DFT results

compound  case  method  remark  result
a-In-Ga-O (cation ratio In:Ga = 1:5)  Ga atom (bonded to 5 O; 3.51 Å from the defect) at interstitial H (charge -1; as a hydroxyl; nearest metals Ga at 2.3 Å, Ga at 2.6 Å, In at 2.7 Å, Ga at 2.8 Å and Ga at 3.1 Å)  r2SCAN  such values missed their lab check; a learned potential made the glass; metals trap two of the electrons, and in HSE06 such forms are almost never as stable as charge +1  C_Q (e²qQ/h) of ⁷¹Ga -10.7 MHz; electric field gradient asymmetry parameter 0.71
amorphous Ga2O3  Ga atom (bonded to 4 O; to 5 O without the defect; 1.98 Å from the defect) at an O vacancy (charge +2; the missing O was bonded to 4 Ga; nearest metals Ga at 2.0 Å, Ga at 2.1 Å, Ga at 2.5 Å, Ga at 2.7 Å and Ga at 3.1 Å)  HSE06 on r2SCAN geometries  such values missed their lab check; a learned potential made the glass  C_Q (e²qQ/h) of ⁷¹Ga -23.6 MHz
a-Ga-Zn-O (cation ratio Ga:Zn = 5:1)  Ga atom (bonded to 4 O; 3.12 Å from the defect) at an O vacancy with one H 2.1 Å away (charge -1; as H on metal; the missing O was bonded to 3 Ga; the metals nearest to the vacant site are Ga at 1.5 Å, Ga at 1.6 Å, Ga at 2.1 Å, Ga at 3.2 Å and Zn at 3.3 Å)  LAK on r2SCAN geometries  such values missed their lab check; a learned potential made the glass; metals trap two of the electrons  C_Q (e²qQ/h) of ⁷¹Ga 24.3 MHz
amorphous In-Ga-Zn oxide (In:Ga:Zn = 1:4:1)  Ga atom (bonded to 5 O; 2.83 Å from the defect) at interstitial H (charge -1; as a hydroxyl; nearest metals Zn at 2.4 Å, Ga at 2.4 Å, Ga at 2.4 Å, Ga at 2.5 Å and Ga at 2.7 Å)  LAK on r2SCAN geometries  such values missed their lab check; a learned potential made the glass; metals trap two of the electrons, and in HSE06 such forms are almost never as stable as charge +1; includes a lasting rearrangement of the glass  C_Q (e²qQ/h) of ⁷¹Ga 12.0 MHz
amorphous In-Ga-Zn oxide (In:Ga:Zn = 2:3:1)  Ga atom (bonded to 4 O at 1.84 to 1.90 Å) (the higher in coupling of 2 such), defect-free, quenched sample 6  HSE06 on r2SCAN geometries  such values missed their lab check; a learned potential made the glass  C_Q (e²qQ/h) of ⁷¹Ga 14.3 MHz
a-Ga-Zn-O (cation ratio Ga:Zn = 2:1)  Ga atom (bonded to 4 O; 3.24 Å from the defect) at interstitial H (charge -1; as H on metal; nearest metals Zn at 1.6 Å, Zn at 1.7 Å, Zn at 2.8 Å, Ga at 3.0 Å and Zn at 3.1 Å)  r2SCAN  such values missed their lab check; a learned potential made the glass; usually not the lowest form at this charge  C_Q (e²qQ/h) of ⁷¹Ga 18.2 MHz; electric field gradient asymmetry parameter 0.40
amorphous In-Ga oxide (In:Ga = 1:2)  Ga atom (with a share of the trapped electrons; neighbours O at 1.83, 1.84 and 1.92 Å; nearest metal In at 2.54 Å; 3.7 Å from the defect) at interstitial H (charge -1; as a hydroxyl; nearest metals Ga at 2.4 Å, Ga at 2.4 Å, Ga at 2.5 Å, In at 2.6 Å and Ga at 3.1 Å)  LAK on r2SCAN geometries  such values missed their lab check; a learned potential made the glass; metals trap two of the electrons, and in HSE06 such forms are almost never as stable as charge +1; includes a lasting rearrangement of the glass  C_Q (e²qQ/h) of ⁷¹Ga -13.6 MHz; electric field gradient asymmetry parameter 0.77
a-Ga-Zn-O (cation ratio Ga:Zn = 1:1)  Ga atom (bonded to 4 O; 2.22 Å from the defect) at an O vacancy (charge +2; the missing O was bonded to 3 Ga; nearest metals Ga at 1.8 Å, Ga at 2.2 Å, Ga at 2.5 Å, Zn at 2.9 Å and Zn at 3.8 Å)  HSE06 on r2SCAN geometries  such values missed their lab check; a learned potential made the glass; includes a lasting rearrangement of the glass  C_Q (e²qQ/h) of ⁷¹Ga 32.0 MHz
amorphous In-Ga-Zn oxide (In:Ga:Zn = 1:3:2)  Ga atom (bonded to 4 O at 1.83 to 2.02 Å), defect-free, quenched sample 8  HSE06 on r2SCAN geometries  such values missed their lab check; a learned potential made the glass  C_Q (e²qQ/h) of ⁷¹Ga -23.2 MHz